| Crystal | Symmetry | System | Theory | Remark | Calculated largest energy gap near the Fermi level [eV] | observed |
|---|---|---|---|---|---|---|
| rutile titanium dioxide | P4₂/mnm | neutral vacancy on the titanium sublattice, 24-site supercell | PBE0 | doubtful | 2.070 | undoped TiO2 (rutile, P42/mnm): band gap 3.02 eV (indirect) |